DFT results

Ag2BeSnS4 (space group I-4), Sr on Ag's site, site 2a at 0 0 0, in the growth that favours it most; r2SCAN with HSE06 band edges (remark: further charges may be stable); formation energy with the Fermi level at midgap: 1.28 eV